DFT (r2SCAN) run on ScB3O6 (C2, monoclinic) finished: theoretical density = 2.51 g/cm^3, decomposition energy ΔE_d (compound minus competing phases) = 42 meV per atom, cohesive energy per atom = 6.84 eV/atom
HSE06 with spin-orbit coupling where it matters, at 300 K run on BaAu2SiSe4 (C2221, orthorhombic), carriers: electrons finished: m*_DOS,e (HSE06) = 0.32 m₀